Computed values

Crystal; Space group; Case; Theory; Result
(103)-oriented tetragonal NpNi2Si2 surface; #139; -; RPBE; "E_ads(H) from RPBE -0.36 eV; E_ads(S) from RPBE -2.08 eV; hydrogen adsorption energy minus sulfur adsorption energy calculated with the RPBE functional 1.72 eV"
monoclinic MgZn2S3; #9; -; r²SCAN+rVV10; total magnetic moment per atom 0.0 μB/atom
monoclinic AgCdGaTe3; #8; neutral Ag vacancy defect (VAg); r²SCAN+rVV10; M_tot(with vacancy) − M_tot(pristine) 0.00 Bohr magnetons
monoclinic Mg2Si2As3P; #5; -; r²SCAN+rVV10; formation energy from the elements -0.4 eV/atom
perovskite LaRhO3; -; -; DFT (r2SCAN); formation energy from the elements -2.4 eV/atom
(110)-oriented tetragonal HfNi2Si3 surface; #139; NM calculation; DFT (r2SCAN); WF 4.4 eV
Zr7Rh3; P63mc; -; DFT (r2SCAN); volume per atom 21 Å^3/atom
double perovskite Ba2CaOsO6; -; -; DFT (r2SCAN); "calculated density 6.82 g cm⁻³; signed distance to the hull of all other phases (positive above) -63 meV/atom; E_coh 5.67 eV/atom; total density of states (TDOS) at E_F 0.52 per eV per atom"
orthorhombic CaCd3O4; #65; -; hybrid DFT (HSE06); computed minimum direct band gap 1.63 eV
rhombohedral CaHgO2; #166; -; an optimally tuned hybrid (PBE-based, with a spin-orbit correction); computed difference between the minimum direct gap and the fundamental gap with the optimally tuned hybrid functional 0.45 eV
(110)-oriented monoclinic Ag24TaSb7S32 surface; #8; -; DFT (r2SCAN); surface energy 0.2 J/m2
tetragonal Zr2Nb2Rh; #139; -; DFT (r2SCAN); total magnetic moment per atom 0.0 μB/atom
MnSc2O4; Fd-3m; -; a search for hops corrected in HSE06 (with a learned potential, which alone relaxed some or all structures); copper interstitial migration energy along the most favorable pathway (HSE06) 0.442 eV
orthorhombic La2Ge5; #65; -; r²SCAN+rVV10; "rigidity modulus 32 GPa; Young modulus 83 GPa"
monoclinic Cs2Ti4O9; #12; -; DFT (r2SCAN); formation energy from the elements -3.1 eV/atom
orthorhombic TiSn2O6; #65; ion: Cu, by: interstitial, directions: 1; r²SCAN (on a learned potential's structures, which DFT didn't relax again where its forces were small, with any size correction from that potential's own relaxations); diffusion barrier of interstitial copper along the most favourable path 0.354 eV